Simulation summary

Formula & Case & Method & Remark & Core-level Ru 3d5/2 binding energy (from the Fermi level, calibrated to one measured line) [eV] & Core-level Ru 3d5/2 binding-energy shift (relative to the substrate's own line) [eV] & Initial-state part of the Ru 3d5/2 shift (relative to the substrate's own line) [eV] & Final-state (screening) part of the Ru 3d5/2 shift (relative to the substrate's own line) [eV] \\
\hline
pristine Ru(0001) & surface Ru atom (bonded to 9 Ru, and to Cl of the adsorbate; level with the adsorbate-free surface's top heavy atom; one of 7 alike) beside the adsorbed product of the step TiCl4 → TiCl3* + Cl*, surface coverage 0.99 nm⁻² & r2SCAN ΔSCF on r2SCAN+rVV10 geometries & its lab check passed, but had no case like this; the product may have lower forms & 279.68 & -0.32 & -0.25 & -0.07 \\